First-principles data

We ran HSE06 on Sr2Mg2SiGe (No. 99) and found that its elastic modulus C44 is 34.38 GPa, its Hill-averaged Poisson ratio is 0.193, its polycrystalline longitudinal sound velocity is 5.080 km s⁻¹, its polycrystalline shear wave velocity is 3.133 km s⁻¹ and its Debye temperature from elastic constants is 347.1 K.
We ran PET-OMat-S (machine-learned potential) on Mo6Mn4CoPd (No. 139) and found that its elastic modulus C44 is 91.96 GPa, its Hill-averaged Poisson ratio is 0.359, its polycrystalline longitudinal sound velocity is 5.866 km s⁻¹, its polycrystalline shear wave velocity is 2.748 km s⁻¹ and its Debye temperature from elastic constants is 384.9 K.
When Pb2Ge2S3Se (R-3m) is calculated with PET-OMAD-S (machine-learned potential), the elastic modulus C44 is 51.34 GPa, the Hill-averaged Poisson ratio is 0.288, the polycrystalline longitudinal sound velocity is 3.834 km s⁻¹, the polycrystalline shear wave velocity is 2.093 km s⁻¹ and the Debye temperature from elastic constants is 244.9 K.
When FeCo4Pd (No. 156) is calculated with SevenNet-l3i5 (machine-learned potential), the elastic modulus C44 is 64.15 GPa, the Hill-averaged Poisson ratio is 0.350, the polycrystalline longitudinal sound velocity is 5.524 km s⁻¹, the polycrystalline shear wave velocity is 2.653 km s⁻¹ and the Debye temperature from elastic constants is 387.3 K.
When Cd2Zn2Se3Te (No. 160) is calculated with Stillinger-Weber (force field), the elastic modulus C44 is 28.69 GPa, the Hill-averaged Poisson ratio is 0.285, the polycrystalline longitudinal sound velocity is 4.279 km s⁻¹, the polycrystalline shear wave velocity is 2.345 km s⁻¹ and the Debye temperature from elastic constants is 260.9 K.
We ran rigid-ion Morse (force field) on Li2BaGeO4 (I-42m) and found that its elastic modulus C44 is 23.97 GPa, its Hill-averaged Poisson ratio is 0.315, its polycrystalline longitudinal sound velocity is 5.091 km s⁻¹, its polycrystalline shear wave velocity is 2.647 km s⁻¹ and its Debye temperature from elastic constants is 374.9 K.
When Li2InAlTe4 (No. 82) is calculated with PET-MAD-S 1.6+D3(BJ) (machine-learned potential), the elastic modulus C44 is 19.31 GPa, the maximum phonon frequency at Γ (simulation cell) is 344.1 1/cm, the Hill-averaged Poisson ratio is 0.297, the polycrystalline longitudinal sound velocity is 3.202 km s⁻¹, the polycrystalline shear wave velocity is 1.721 km s⁻¹ and the Debye temperature from elastic constants is 182.6 K.
We ran PBEsol on Rb6OTe2 (No. 225) and found that its elastic modulus C44 is 8.44 GPa, its Hill-averaged Poisson ratio is 0.226, its polycrystalline longitudinal sound velocity is 2.491 km s⁻¹, its polycrystalline shear wave velocity is 1.482 km s⁻¹ and its Debye temperature from elastic constants is 147.2 K.
When TiCuAl4 (No. 123) is calculated with MACE-MPA-0 (machine-learned potential), the elastic modulus C44 is 58.98 GPa and the Hill-averaged Poisson ratio is 0.345.
When Ti6Al2C (Fm-3m) is calculated with PBEsol, the elastic modulus C44 is 73.63 GPa, the largest local magnetic moment (spin contribution) is 0.168 μ_B and the Hill-averaged Poisson ratio is 0.371.
We ran PET-OMat-S (machine-learned potential) on YTiPt4Al2 (No. 187) and found that its elastic modulus C44 is 27.25 GPa, its Hill-averaged Poisson ratio is 0.363, its polycrystalline longitudinal sound velocity is 4.196 km s⁻¹, its polycrystalline shear wave velocity is 1.944 km s⁻¹ and its Debye temperature from elastic constants is 250.6 K.
We ran PET-MAD-S 1.6 (machine-learned potential) on CsKPdH2 (I4mm) and found that its elastic modulus C44 is 3.75 GPa, its Hill-averaged Poisson ratio is 0.299, its polycrystalline longitudinal sound velocity is 2.557 km s⁻¹, its polycrystalline shear wave velocity is 1.369 km s⁻¹ and its Debye temperature from elastic constants is 158.1 K.